DFT results

Within DFT-r2SCAN, the tetragonal BaNd₂ZnO₅(112) surface [I4/mcm] is found to have a surface formation energy of 1.10 J m⁻².
Within r2SCAN+rVV10, the (211) surface of MgHgGe2P4 [I-4] is found to have a surface formation energy of 0.89 J m⁻².
the orthorhombic Er₃TlS(110) surface [Pnma] was studied in DFT-r2SCAN, where its surface formation energy equals 1.11 J m⁻².
the rhombohedral B₆P(101̄4) surface [R3̄m] was studied in DFT-r2SCAN, where its surface formation energy equals 3.33 J m⁻².
the orthorhombic AlSiP₃(100) surface [Pnma] was studied in DFT-r2SCAN, where its surface formation energy equals 0.92 J m⁻².
Within DFT-r2SCAN, the hexagonal MgRh₆As₄(101̄1) surface [P6̄m2] is found to have a surface formation energy of 1.23 J m⁻².
the trigonal Fe₂Zn(101̄0) surface [P3̄m1] was studied in r2SCAN+rVV10, where its surface formation energy equals 2.40 J m⁻².
Within DFT-r2SCAN, the (201̄) facet of moganite (SiO₂) is found to have a surface formation energy of 1.07 J m⁻². In experiments on SiO2 (amorphous), the mean surface energy is 0.259 J/m² (296 K, heat of solution).